* NaNbOCl4 (C2): rVV10 formation energy -1.92 eV/atom
* Cs2 F4 Zn1 (I4/mmm), at the lattice parameters of Fr2ZnF4: r2SCAN calculated electronic band gap 5.20 eV
* Co1 Ni1 Zr4 (I422): MACE-MPA-0 (machine-learned potential) volume per atom 18.6 Å3/atom
* Mn3MoRu2 (P4/mmm): r2SCAN (remark: doubtful) formation energy -0.01 eV/atom
* B1 Ga1 P2 (P3m1), +0.8% equibiaxial strain in (10-10): TASK calculated direct band gap 1.635 eV
* B1 Hf3 N2 (Immm): PBEsol (remark: without LO-TO splitting) maximum zone-center phonon frequency (no LO-TO splitting) 668 cm-1
* Cd1 S3 Se2 Zn4 (R3m): r2SCAN (remark: doubtful) mean κ_lat (T = 300 K) 6.362 W/mK, lattice thermal conductivity in the c direction at room temperature 4.211 W/mK, mean phonon thermal conductivity κ_ph at room temperature, excluding phonon-isotope scattering 6.577 W/mK
* Pt1 S6 V1 Zr1 (P3m1), at the lattice parameters of HfZrPtS6: PBEsol+DMFT calculated electronic band gap 0.00 eV
* Al1 Cu4 Ni1 (P4/mmm): HSE06 (remark: doubtful: the cell is unstable against strain in DFT) stiffness matrix element C44 99.31 GPa, Poisson's ratio (Voigt–Reuss–Hill average) 0.366
* Ba1 Sb1 (P-62m): PBEsol (remark: without LO-TO splitting) maximum zone-center phonon frequency (no LO-TO splitting) 167 cm-1
* Ag3 Al3 Ti2 (Pm): HSE06 (remark: doubtful: the cell and its end members may not have kept one structure) ΔH_mix relative to TiAg3 (P63/mmc) and TiAl3 (P63/mmc) -57.73 meV per atom
* As2 Ca1 Mg2 (P-3m1): HSE06 calculated direct band gap 2.440 eV
* Ir1 Li1 Se2 (R-3m), -1.5% equibiaxial strain in (11-20): PBEsol (remark: without LO-TO splitting) maximum zone-center phonon frequency (no LO-TO splitting) 218 cm-1
* Ti3 Y1 (Cmcm): PBEsol elastic-constant Debye temperature T_D 347.3 K
* PbAs2Te4 (R-3m): rVV10 volume per atom 31.2 Å3/atom
* Ge1 K4 P4 Si1 (I222), +2% strain along the [001] axis, no transverse cell relaxation: HSE06 calculated direct band gap 2.270 eV